Calculated properties

| Crystal | Space group | System | Theory | Result |
|---|---|---|---|---|
| Cd3Zn2Se3STe | Cm | +2% uniaxial strain along [010], other dimensions held | Stillinger-Weber (force field) | energy relative to the unstrained cell 3.309 meV/atom; uniaxial stress, positive in tension 1.994 GPa |
| ordered AlAs0.2Sb0.8 | R3m, #160 | -0.8% biaxial strain in the (0001) plane | DFT (PBEsol) | energy relative to the unstrained cell 1.399 meV/atom; mean in-plane stress, positive in tension -0.979 GPa |